DFT results

| crystal | symmetry | functional | result |
|---|---|---|---|
| LaCu2Ga | P63/mmc | r2SCAN | magnitude of C_Q(Cu) 32.4 MHz; highest Cu NQR frequency 16.2 MHz; electric field gradient V_zz at Ga 4.08 ×10²¹ V/m²; asymmetry parameter of the electric field gradient at Ga 0.00; magnitude of C_Q(Ga) 16.9 MHz; highest Ga NQR frequency 8.43 MHz |
| rhombohedral BaSrPdZn | R3m | r2SCAN+rVV10 | magnitude of C_Q(Sr) 0.751 MHz; highest Sr NQR frequency 0.125 MHz; electric field gradient V_zz at Pd 6.83 ×10²¹ V/m²; asymmetry parameter of the electric field gradient at Pd 0.00; magnitude of C_Q(Pd) 109 MHz; highest Pd NQR frequency 32.7 MHz |
| tetragonal MgPt₅As | P4/mmm | r2SCAN | magnitude of C_Q(As) 30.9 MHz; highest As NQR frequency 15.5 MHz |
| orthorhombic K₂CuNbS₄ | Fddd | r2SCAN+rVV10 | magnitude of C_Q(Cu) 9.73 MHz; highest Cu NQR frequency 4.94 MHz; electric field gradient V_zz at Nb -6.80 ×10²¹ V/m²; asymmetry parameter of the electric field gradient at Nb 0.22; magnitude of C_Q(Nb) 52.6 MHz; highest Nb NQR frequency 8.73 MHz |